Task: estimate the HSE12 result for a (010) slab of SrSn2Se3 (ca. 11 Å thick, in the ordered crystal's own setting, outermost Se sites occupied by Te).
Answer: CBM depth below vacuum 3.61 eV

Task: estimate the HSE12 result for Si-site Pb (site 3 of 3) in Y2Ir3GaSi4 (C222) (1 in every 12 substituted).
Answer: N(E) within ~0.4 eV of EF 0.328 states/eV per atom

Q: What does r2SCAN meta-GGA give for a (100) slab of MnAl3 (thickness ~9 Å, Ga replacing the outermost Al atoms) (remark: doubtful)?
A: The WF is 3.81 eV.

Q: What does SevenNet-0 (machine-learned potential) give for CsBaTeF (P4/nmm) (remark: doubtful: it relaxed to a cell whose proportions differ from the given one's by over 8%)?
A: The formation energy per atom is -2.13 eV atom⁻¹.

Q: What does DFT (PBEsol) give for a (101)-oriented surface of Pt2Ni5 (I4/mmm) (7.9 Å thick layer)?
A: The net spin moment is 0.57 Bohr magnetons per atom.

Q: What does r2SCAN meta-GGA give for a (11-20)-oriented surface of potassium sulfhydrate (R3m) (9.8 Å thick layer)?
A: The CBM depth below vacuum is 1.34 eV.

Q: What does PET-OMat-S (machine-learned potential) give for the (001) surface of HfCoSi2 (Cmcm) (13.6 Å film)?
A: The surface formation energy is 1.51 J/m2.

Q: What does HISS give for a (100)-oriented surface of Na2SrCoO4 (I-4) (8.5 Å thick layer)?
A: The net spin moment is 0.38 Bohr magnetons per atom.

Task: estimate the M06-SX result for Cs3RbRhO4 (Cm).
Answer: calculated band gap 2.94 eV

Q: What does DFT (PBEsol) give for Hf3Ta2NbC6 (P3m1)?
A: The N(E) within ~0.4 eV of EF is 0.257 states/eV per atom.

Q: What does HISS give for the (100) surface of Hg3Zn2Te5 (I-4m2) (8.9 Å film) (remark: doubtful: it includes the strain energy of another functional's geometry)?
A: The surface formation energy is 0.21 J/m2.

Task: estimate the r2SCAN meta-GGA result for Te substituting for S in Pb4SSe3 (P-1) (1 in 4).
Answer: unit cell dimension a 4.357 angstrom, b-axis lattice constant 7.549 angstrom, length of lattice vector c 7.548 angstrom, average distance from the dopant site to its 6 nearest neighbors 3.183 angstrom and change in cell volume per atom 1.784 %